DFT results

According to HSE06@PBE, a Ga2AlSb3(110) slab in C222_1, no. 20 (11.6 Å film) has a calculated Eg (direct) of 0.861 eV. According to PBEsol, a neutral P-on-Sb antisite in In4SbP3 in P-43m (32-atom cell) has an average outward breathing displacement of the defect's nearest neighbours of -0.186 angstrom and a largest displacement of a host atom of 0.186 angstrom. According to AM05, a neutral Rh vacancy in Li4RhH4 in I4/m (36-atom cell) has an average DOS within approximately ±0.4 eV of the Fermi level of 0.123 states/eV per atom. According to PET-MAD-S 1.6 (machine-learned potential), a W2CSi(11-20) slab in P-6m2, no. 187 (5.9 Å film) has a surface energy of 3.05 J m-2. According to PBE, the neutral V_Hf defect in HfTa2NbC4 in Cmmm, no. 65 (32-atom cell, from the pure elements) has a defect formation enthalpy ΔHf of 5.40 eV. At the HSE06 level, an Al2S3(0001) slab in R-3c, no. 167 (10.9 Å film) shows a calculated band gap of 2.20 eV. As measured, bulk Al2S3 (α, P61) has a band gap of 4.1 eV (300 K). At the PBEsol level, a Na3Bi(110) slab in Fm-3m, no. 225 (10.7 Å film) shows a mean nearest-neighbour (NN) spacing of 3.187 angstrom, a distance between the top and bottom atomic planes of the slab of 8.755 angstrom and a shortest interatomic contact of 3.152 angstrom. At the PBEsol level, a neutral Cu vacancy (13-fold site) in MgCu in P4mm (24-atom cell) shows an average outward breathing displacement of the defect's nearest neighbours of -0.061 angstrom and a largest displacement of a host atom of 0.196 angstrom. At the PBEsol level, Al substituting for Sn (site 2 of 2) in MgCdSn2O6 in R3 (12.5% Al) shows a cell length a of 5.352 angstrom, a c of 14.37 angstrom, a ⟨dNN⟩ (dopant site, 6-fold coordination) of 1.956 angstrom and a ΔV/V (per-atom volumes) of -2.089 %. At the rev-vdW-DF2 level, an isolated sheet of Ge2Sc2S5 in P-3m1, no. 164 (2 layers) shows a mean nearest-neighbour (NN) spacing of 2.595 angstrom, a thickness t measured between outermost atomic centres of 27.29 angstrom and an avg. interlayer spacing of 15.16 angstrom. According to MACE-MPA-0 (machine-learned potential), Pb2ZrTiO6 in P4/mmm has a compression modulus of 166 GPa. When PbZr0.5Ti0.5O3 (alloy) is measured, the bulk modulus is 76 GPa (ceramic, sample possibly porous). According to r2SCAN, the Se_Sb defect (site 1 of 2) in In3As2Sb in Pm, no. 6 (1 in 4) has a calculated energy separation between the highest filled and lowest empty states of 0.000 eV. At the PBE level, KRbAgAlF6 in F-43m shows a calculated band gap of 3.13 eV. According to PBEsol, an alpha-WO3(100) slab in P4/ncc, no. 130 (7.9 Å film) has an ionization energy of 8.56 eV. According to WC, a TiTaSi2(100) slab in Immm, no. 71 (7.1 Å film) (remark: doubtful: it includes the strain energy of another functional's geometry) has a surface energy of 2.25 J m-2. According to PBEsol, a VGeO4(010) slab in Cmmm, no. 65 (6.4 Å film) has an average DOS within approximately ±0.2 eV of the Fermi level of 0.220 states/eV per atom, a near-EF spin polarization of 98.68 % and a highest spin moment of any atom of 0.985 μB. According to LDA, BaSrZr2O6 in Imm2, no. 44 has a formation energy from the elements of -3.81 eV/atom. At the rev-vdW-DF2 level, the Sc_Mo defect (site 2 of 4) in ordered MoS0.75Se1.25 in P3m1, no. 156 (1 in 12) (remark: doubtful) shows a net spin magnetisation per cell of 0.143 μB and a highest spin moment of any atom of 0.035 μB. At the PBE+D3(BJ) level, the neutral Sb_Te defect (site 3 of 5) in BiSb3SeTe5 in Cm, no. 8 (30-atom cell) shows a calculated energy separation between the highest filled and lowest empty states of 0.000 eV and a calculated widest DOS gap near the Fermi level EF of 0.457 eV. At the PBEsol level, LiLaIn6 in P4/mmm, no. 123 shows a cell length a of 4.648 angstrom and a c of 8.969 angstrom. At the PET-OMat-S (machine-learned potential) level, a face-centered cubic Pd(001) slab (13.7 Å film) shows a surface energy of 1.48 J m-2. Experiment gives Pd (fcc, Fm-3m) a mean surface energy of 2.1 J/m². At the r2SCAN level, the neutral V_Ge defect (site 1 of 2) in ordered GeS0.5Te0.5 in Cm, no. 8 (36-atom cell, from the pure elements) (remark: doubtful: it includes the strain energy of another functional's geometry) shows a defect formation enthalpy ΔHf of 0.09 eV. According to PBE, an InAlCTe(11-20) slab in R3m, no. 160 (7.7 Å film) has an ionization energy of 4.85 eV. According to r2SCAN, FePt2Ni in C2/m has an average DOS within approximately ±0.4 eV of the Fermi level of 0.623 states/eV per atom, a near-EF spin polarization of -52.87 % and a highest spin moment of any atom of 3.448 μB. According to PBEsol, a TiNbSi4(100) slab in Pmma, no. 51 (3.6 Å film) has a work function φ of 4.43 eV. At the r2SCAN level, NaLaHfZrO6 in I-4 shows an average volume per atom of 13.4 Å3/atom. At the r2SCAN+D3(BJ) level, a sheet of In5GaSe6 in Cm (1 layer) shows a cleaving energy of 0.26 J m-2. At the PBEsol level, the neutral Ti_Mo defect in TiNbRuMo in F-43m, no. 216 (32-atom cell) shows an average DOS within approximately ±0.4 eV of the Fermi level of 0.729 states/eV per atom. At the PET-OMAD-S (machine-learned potential) level, the As_P defect (next to 2 Ga and 2 In) in In4GaAlP6 in Pm, no. 6 (1 in 12) shows a substitutional energy of 0.05 eV. According to PBE, AlBN2 in P3m1, no. 156 has a cell length a of 2.860 angstrom, a c of 9.395 angstrom, a ρ of 3.284 g/cm^3, a mean nearest-neighbour (NN) spacing of 1.665 angstrom and a shortest interatomic contact of 1.523 angstrom. At the HSE06@PBE level, an ordered SrSe0.5S0.5(110) slab in P4/mmm, no. 123 (9.3 Å film) shows a calculated Eg (direct) of 3.484 eV. According to LDA, the (001) surface of beta-TaNO in P21/c (7.6 Å film) has a mean nearest-neighbour (NN) spacing of 1.948 angstrom, a distance between the top and bottom atomic planes of the slab of 7.242 angstrom and a shortest interatomic contact of 1.903 angstrom.